Within hybrid DFT (HSE06), Ba2PdO3 (space group Immm) is found to have a magnetization M of 0.00 μB/atom.
Within DFT (r2SCAN), Hf3Pb2C2 (space group P-3m1) is found to have a mass per unit volume of 12.23 g cm⁻³, an atomisation energy per atom of 6.39 eV per atom and a DOS at E_F of 0.61 per eV per atom.